Calculated properties

Within HSE06 ΔSCF on r²SCAN geometries, a Ga atom (with a share of the trapped electrons; neighbours O at 1.88, 1.89 and 1.92 Å; nearest metal Zn at 2.35 Å; 3.81 Å from the defect) at interstitial H (charge -1; as a hydroxyl; nearest metals Ga at 2.2 Å, Zn at 2.4 Å, Zn at 2.5 Å, Ga at 2.5 Å and Zn at 2.6 Å) in In-Ga-Zn oxide (amorphous, 1:2:1 metal atomic ratio) (remark: not checked against measurements; a learned potential made the glass; metals trap two of the electrons, and in HSE06 such forms are almost never as stable as charge +1; includes a lasting rearrangement of the glass; without the cell's charged background, about 0.2 eV higher per unit of positive charge) is found to have a core-electron binding energy shift ΔCEBE of Ga 2p from the Ga mean in the defect-free film of -1.23 eV.
SiH₃N(CH₃)₂ on Si-terminated NiSi₂(111) with a preadsorbed N(CH₃)₂ density of 3.5 × 10¹⁴ cm⁻² (supercell area of 1.15 nm²) was studied in optB88-vdW//rev-vdW-DF2 (remark: the same calculation in rev-vdW-DF2 missed its lab check on clean surfaces), where its E_ads (negative if bound) equals -0.63 eV.
In on Ta's site in amorphous TaC (mean over sites) was studied in PBEsol on r²SCAN geometries (remark: not checked against measurements; a learned potential made the glass), where its substitutional formation energy referenced to bulk In and bulk Ta equals 3.57 eV.
An In atom (bonded to 5 O; to 6 O without the defect; 2.31 Å from the defect) at an O vacancy (charge +2; the missing O was bonded to 4 In; nearest metals In at 1.8 Å, In at 2.3 Å, In at 2.5 Å, In at 2.8 Å and Ga at 3.5 Å) in amorphous indium gallium oxide with an atomic In:Ga ratio of 2:1 was studied in LAK on r²SCAN geometries (remark: such values missed their lab check, which had only other elements; a learned potential made the glass; includes a lasting rearrangement of the glass), where its ¹¹⁵In nuclear quadrupole coupling constant (C_Q) equals -299 MHz.
Within r²SCAN-D4//ωB97X-D3(BJ), the reactant complex of the gas-phase reaction HfCpCl3 + Si(OH)3(Si(OH)3) → Hf(Si(OH)3)Cl3 + Si(OH)3(cyclo[CHCHCHCHCH]) (singlet; second reactant: a molecular model of an oxygen vacancy, which is an Si-Si bond; surface modeled: silica) (remark: not checked against measurements) is found to have an enthalpy minus the summed enthalpies of the isolated reactants, all at 298 K of -93.8 kJ/mol.
Within PBE0-D3(BJ)/SMD//B3LYP-D4, acid-promoted Ga-O bond hydrolysis of Ga(OH)₂(H₂O)-OSi(OH)₃ by H₃O⁺ in aqueous solution (cluster model of Ga silicate) (3 extra explicit H2O, [etchant] = 1 M, hydrolysis pathway) (remark: this method missed its lab check; the metal has fewer neighbors than in many solids, so may react far more easily than its film; the metal may hold too few waters; ωB97M-V's barriers on metals are below measured ones; forms with a further bridge, which can be much lower, were left out) is found to have a ΔG‡(25 °C, largest rise from reactants or any earlier minimum) of 21.2 kJ/mol and a log10 of the reaction rate per bond in 1/s from the Eyring equation at 25 °C with 1 M etchant of 9.1.
Within r²SCAN-D4/SMD//B3LYP-D4 with no outer waters, the aqueous equilibrium [Ce(H2O)9]⁴⁺ + C5H7O2⁻ ⇌ [Ce(C5H7O2)(H2O)6]³⁺ + 3 H2O (ligand, in any protonation state: acetylacetonate) (remark: the same calculation in ωB97M-V/SMD missed its lab check; the method's mean absolute error on like measurements is 10.1 log units) is found to have a decadic logarithm of the complexation constant at 25 °C of 28.8.
P on C's site next to P on Si's site in 4H-SiC (P63mc) (4H polytype, charge +1, spin 1/2, on the hexagonal site of C and the quasi-cubic site of Si, about Cs symmetry, nucleus: Si with 4 C at 1.87 to 1.91 Å, 3.11 Å from the atom with the most spin, mean of 2 alike) was studied in HSE (remark: this charge is never the stable one; rough, as it's sensitive to the k-mesh; the isotropic part lacks core polarization), where its A_iso(²⁹Si) equals -16.9 MHz and its anisotropic ²⁹Si hyperfine constant b (A∥ = a + 2b) equals -1.22 MHz.
Within rev-vdW-DF2, a 0°-aligned MgBr₂-on-SnSe₂ heterobilayer shifting laterally from AbC AbC to AbC BcA registry (stacking order: bottom → top, anions: uppercase, in-plane lattices: strained to match) (remark: not checked against measurements) is found to have a lattice parameter of 3.836 Å, a change in the vacuum-to-vacuum electric potential difference, top minus bottom of -30.1 mV and a switchable 2D polarization (half the absolute change in out-of-plane dipole moment per unit area) of 0.133 pC/m.
Within r²SCAN ΔSCF on HSE06 geometries, a Zr atom (bonded to 7 O at 2.10 to 2.35 Å; 3.8 Å from the defect's centre; 1.3 Å into the orthorhombic Hf0.5Zr0.5O2 from the interface) at an O vacancy with added N (charge +5; 1.4 Å into the amorphous SiO2 from the interface) in a stack of amorphous SiO₂ with an orthorhombic Hf₀.₅Zr₀.₅O₂(100) overlayer (remark: atoms' shifts narrowly missed their lab check; one small model of the interface; the alloy is an ordered stand-in; includes a wider rearrangement of the stack; atoms move off their sites; a final state kept from drawing electrons into an empty level) is found to have a change in the same atom's Zr 3d binding energy on introducing the defect of 1.73 eV.
The reaction Ge-Se + H2O → Ge-OH + H-Se of one molecule with one Ge-Se bond in non-crystalline GeSe (attack on Ge bonded to 2 Se and 2 Ge at one representative 2.37 Å bond, leaving Se bonded to 2 Ge, 107° bond angle at that Se) was studied in PBE0-D3(BJ) on r²SCAN+rVV10 geometries (remark: a learned potential made the glass), where its computed gamma-point energy gap of the simulation cell before exposure to the molecule equals 1.92 eV, its computed E_g(Γ) of the cell in the reactant complex equals 1.82 eV and its computed E_g(Γ) of the product cell equals 1.88 eV.
Within HSE06 on r²SCAN geometries, an O atom (bonded to 2 In and 2 Zn; 3.19 Å from the defect) at an O vacancy with one H 2.4 Å away (charge -1; as H on metal; the missing O was bonded to 2 In, 1 Ga and 1 Zn; the metals nearest to the vacant site are In at 1.7 Å, Ga at 1.9 Å, Zn at 2.3 Å, In at 2.6 Å and Zn at 3.4 Å) in In-Ga-Zn oxide (amorphous, 1:3:6 metal atomic ratio) (remark: such values missed their lab check; a learned potential made the glass; it may ionize in a larger cell; metals trap two of the electrons, and in HSE06 such forms are almost never as stable as charge +1) is found to have a nuclear quadrupole coupling constant C_Q of ¹⁷O of -1.40 MHz.
A Si atom (bonded to 1 S at 2.05 Å and 3 Si at 2.30 to 2.41 Å; bonded to the added S; 0.7 Å into the Si from the interface) at a Si dangling bond (backed by three Si, a model of the Pb1 centre) with added S (charge -1; at the interface) in a stack of SiO₂ layer on the (001) surface of silicon was studied in PBEsol ΔSCF on HSE06 geometries (remark: atoms' shifts narrowly missed their lab check; one small model of the interface; the frozen core made Si's shifts 12% too large in test molecules), where its Si 2p XPS chemical shift from the mean binding energy inside the defect-free silicon equals -0.41 eV, its Si 2p binding energy shift due to initial-state effects, relative to the line averaged over the silicon interior before the defect is introduced equals -0.66 eV and its final-state shift ΔE_FS(Si 2p) from the mean line inside defect-free Si equals 0.25 eV.
Within r²SCAN+rVV10, rock-salt AlN co-doped with 8.33 at.% Li and 16.7 at.% Si (cation basis) (stress-free, Al₃₆Si₈Li₄N₄₈ SQS supercell, one configuration) is found to have an effective coordination number (ECN) of N of 5.7 and a d_mean(N), bond length of 1.993 Å.
Within optB88-vdW//rev-vdW-DF2, the dissociation of adsorbed Si₃H₈ into adsorbed SiH₃SiH₂ and SiH₃ on the Ru/Si-terminated (110) surface of CsCl-structured RuSi bearing 14.4 Si atoms per nm² (supercell area of 0.97 nm²) (remark: the same calculation in rev-vdW-DF2 missed its lab check on clean surfaces' barriers; the clean surface was searched harder than the layer; it binds differently on the clean surface) is found to have a change in transition-state energy from the clean surface, with both energies relative to the gas of 2.99 eV.
The band of the C-C stretch of CH3 bonded to C (mixed with the wag of CH2 bonded to C and Si; one mode per cell) at the reacting site after the step N-H* + Si(nPr)(OMe)3 → N-Si(nPr)(OMe)2* + MeOH on β-Si3N4(0001) with 6.0 NH2 and 6.0 NH per nm² (1.5 nm² cell) was studied in GGA-PBEsol (remark: not checked against measurements; the product may have lower forms; rough, from few k-points), where its absolute IR intensity A per cell (E ∥ surface, both directions summed) equals 13 km/mol.
Within HSE06 ΔSCF on r²SCAN+rVV10 geometries, a C atom (in C12H29N3Ta; bonded to 3 H and C; one of 7 alike) of the adsorbed product of the step O-H* + Ta(NtBu)(NEt2)3 → O-Ta(NtBu)(NEt2)2* + HNEt2 on (001)-oriented monoclinic HfO₂ after surface hydroxylation (7.6 × 10¹⁴ OH/cm² in bridging sites) (coverage = 0.95/nm2) (remark: its lab check passed, but had no case like this; the product may have lower forms) is found to have a C 1s core ionization energy (relative to the vacuum level of the surface with no adsorbate, calibrated using one experimental peak) of 289.57 eV.
Within r²SCAN+rVV10, a (110)-oriented SrTiO₃/SrHfO₃ perovskite superlattice (alternating slabs 3 and 1 cation planes thick, cell and ions relaxed without stress, sp. gr. P21, pseudocubic axes ordered a ≤ b) (remark: not checked against measurements; omits the quantum motion that keeps real SrTiO3 non-polar) is found to have a mean Ti polar displacement ⟨u_a⟩ of 0.000 Å, an avg. Ti polar shift ∥ b of 0.000 Å and an average polar displacement of Ti along c of 0.126 Å.
Si diffusion along the coincidence interface of Rh(111) with bcc Ta(110) (6:5 coincidence cell, rotation angle 19.5°, Ta strained by -0.4% and -2.4%) was studied in RPBE (remark: the same calculation in r2SCAN missed its lab check; an idealized interface; metastable, as the host can rebuild around the defect; may depend on the cell's width), where its Q ∥ [1̄01] (incl. any defect formation) equals 1.91 eV, its Q ∥ [12̄1] (incl. any defect formation) equals 1.91 eV, its minimum activation energy over directions, referenced to bulk diffusion equals -0.71 eV and its minimum Q_gb plus segregation energy, relative to lattice diffusion equals -0.80 eV.
Within HSE06 on r²SCAN geometries, an In atom (bonded to 5 O; 3.73 Å from the defect) at interstitial H (charge +1; as a hydroxyl; nearest metals Zn at 2.5 Å, In at 2.6 Å, In at 2.6 Å, In at 2.7 Å and In at 3.1 Å) in amorphous indium zinc oxide with an atomic In:Zn ratio of 1:1 (remark: such values missed their lab check, which had only other elements; a learned potential made the glass; includes a lasting rearrangement of the glass) is found to have a ¹¹⁵In nuclear quadrupole coupling constant (C_Q) of 301 MHz.
Within r²SCAN, an O atom (bonded to 3 In at 2.07 to 2.16 Å) in In-Ga-Zn oxide (amorphous, 3:1:1 metal atomic ratio) (quenched structure 8, no defects) (remark: such values missed their lab check; a learned potential made the glass) is found to have a nuclear quadrupole coupling constant C_Q of ¹⁷O of 3.72 MHz and an asymmetry η_Q of the quadrupole coupling tensor of 0.45.
Within ωB97M-V//r²SCAN+rVV10, the reaction O-H* + In(acac)3 → O-In(acac)2* + Hacac (first ligand exchange) on hydroxylated β-Ga₂O₃(010) surface (5.8 terminal OH nm⁻², 5.8 bridging OH nm⁻²) (1.37 nm² supercell) (remark: not checked against measurements; a bond of the adsorbed molecule has already changed) is found to have a pre-reaction adsorption energy, negative when bound of -2.48 eV.
An H atom (neighbours Zn at 1.56 Å (which has 3 O), In at 2.35 Å (6 O); nearest O at 2.66 and 2.67 Å) at interstitial H (charge -1; as H on metal; nearest metals Zn at 1.6 Å, In at 2.4 Å, Ga at 2.9 Å, In at 3.0 Å and In at 3.0 Å) in In-Ga-Zn oxide (amorphous, 4:1:1 metal atomic ratio) was studied in r²SCAN (remark: such values missed their lab check, which had only other elements; a learned potential made the glass; usually not the lowest form at this charge), where its ²H C_Q equals 0.064 MHz and its asymmetry η_Q of the quadrupole coupling tensor equals 0.20.
Within HSE06 (relaxed in HSE06), F_O in amorphous In-Ga-Zn-O (In:Ga:Zn = 1:4:1) (remark: a learned potential made the glass; not checked against measurements; a lower hop is often missed; one hop doesn't show how mobile it is) is found to have a spread (standard deviation) across sites of the lowest one-hop diffusion barrier of F, charge +1 of 0.60 eV.